Formula  Case  Theory  Remark  Result
thermal ALD of Ni2Al3 on Al-terminated Ni2Al3(10-11) from Ni(dmap)2, then Al(CH3CH(CH2)CH3)3  doses: 10 Pa for 2 s then 100 Pa for 10 s, with 5 s purges, dmap: 1-dimethylamino-2-propoxide  a mean-field microkinetic model on optB88-vdW//rev-vdW-DF2 (worse than guessing on published processes)  this model missed its lab check; growth from the precursor alone may be false; the precursor already loosens a ligand as it lands; the model has no sink for the precursor's carbon, so any that stays limits growth; saturation is unsure, as dense layers rebuild the surface; no growth of Ni2Al3, with solid AlN favoured; that may be false, as this functional puts deposition too far uphill; the co-reactant alone keeps depositing its own metal; not yet steady  net Al atom uptake per ALD cycle at 200 °C 0.062 atoms/nm²; net Ni atom uptake per ALD cycle at 200 °C 0.043 atoms/nm²
thermal ALD of CuAl2 on Al/Cu-terminated θ-CuAl2(101) from Cu(acac)2, then AlI3, then H2  doses: 10 Pa for 2 s then 100 Pa for 10 s then 100 Pa for 10 s, with 5 s purges, acac: acetylacetonate  a mean-field microkinetic model on optB88-vdW//rev-vdW-DF2 (worse than guessing on published processes)  this model missed its lab check; growth from the precursor alone may be false; the precursor already loosens a ligand as it lands; the model has no sink for the precursor's carbon, so any that stays limits growth; saturation is unsure, as dense layers rebuild the surface; no growth of CuAl2, with solid Al2O3 favoured; that may be false, as this functional puts deposition too far uphill  net Al atom uptake per ALD cycle at 100 °C 0.00 atoms/nm²; net Cu atom uptake per ALD cycle at 100 °C 0.00 atoms/nm²
thermal ALD of CuAl on Al/Cu-terminated η2-CuAl(001) (axes b < c < a) from [Cu(iPr-amd)]2, then AlH(CH3)2  doses: 10 Pa for 2 s then 100 Pa for 10 s, with 5 s purges, iPr-amd: N,N'-diisopropylacetamidinate  a mean-field microkinetic model on RPBE//rev-vdW-DF2 (worse than guessing on published processes)  this model missed its lab check; growth from the precursor alone may be false; the precursor already loosens a ligand as it lands; the model has no sink for the precursor's carbon, so any that stays limits growth; the cycles deposit an excess of the co-reactant's metal, off the film's composition, with solid Al4C3 favoured; the co-reactant alone keeps depositing its own metal  net Al atom uptake per ALD cycle at 300 °C 130000 atoms/nm²; net Cu atom uptake per ALD cycle at 300 °C 2.4 atoms/nm²
RuH2(PF3)4/AlH3(N(CH3)3) thermal ALD process for RuAl on Al/Ru-terminated RuAl(110)  doses: 10 Pa for 2 s then 100 Pa for 10 s, with 5 s purges  a mean-field microkinetic model on r²SCAN+rVV10//rev-vdW-DF2 (worse than guessing on published processes)  this model missed its lab check; growth from the precursor alone may be false; the slab's lower magnetic state isn't used; no growth of RuAl, with solid AlF3 favoured; that may be false, as this functional puts deposition too far uphill; the co-reactant alone keeps depositing its own metal  net Al atom uptake per ALD cycle at 100 °C 0.00 atoms/nm²; net Ru atom uptake per ALD cycle at 100 °C 0.00 atoms/nm²